Simulation summary

Formula & Symmetry & System & Theory & Remark & Calculated largest spacing between adjacent energy levels near the Fermi level [eV] \\
\hline
SrCuF$_4$ (strontium copper fluoride) & I4/mcm & substitutional Cr impurity at the Cu site, 1 out of 4 & DD-RSH-CAM & doubtful & 7.894 \\